crystal  space group  case  theory  remark  density of states within about 0.4 eV of the Fermi level [states/eV per atom]
Hf₂SSe₂Te  P3m1  Br(Te) center, 25% Br substitution  RPBE  doubtful  0.207